Calculated properties

r2SCAN+rVV10 with HSE06 band edges run on Pmn21 Cu2ZnSiS4(110) on Fm-3m NaI(100) finished: VBO (Cu2ZnSiS4 − NaI) = 0.917 eV, CBO (Cu2ZnSiS4 − NaI) = -0.851 eV
r2SCAN+rVV10 run on R-3m B6P(01-12) on Pmc21 AlInN2(100) [wurtzite (11-20)] finished: W_sep = 3.57 J/m², closest atomic contact across the interface = 1.52 Å, interfacial dipole shift = 0.706 eV